Computed values

| formula | space group | case | functional | remark | result |
|---|---|---|---|---|---|
| MnPt2Se6 | C2/m, No. 12 | FM ordering | HSE | - | max. atomic spin moment m_s 3.766 Bohr magnetons |
| TiFe3PtNi | Amm2, No. 38 | - | GGA-PBEsol | doubtful | ΔH_f -0.27 eV/atom |
| Ni3Sn | I4/mmm, No. 139 | - | r²SCAN | - | electronic density of states near the Fermi level (within about 0.2 eV) 0.613 states/eV per atom; Fermi-surface average of v_F 4.133 10⁵ m/s; Hill shear modulus 68.99 GPa; Hill-averaged Young's modulus 184.2 GPa; C11 258.5 GPa; C12 133.0 GPa |
| MnGeS4 | C2/m, No. 12 | - | HSE | doubtful | calculated band gap 0.23 eV |